DFT (r2SCAN) gives Rh4Pd3BaO12 [Im-3] a mean Bader charge on barium atoms of 1.57 e, a mean Bader charge on palladium atoms of 1.16 e, a mean Bader charge on rhodium atoms of 1.53 e and a mean Bader charge on oxygen atoms of -0.93 e.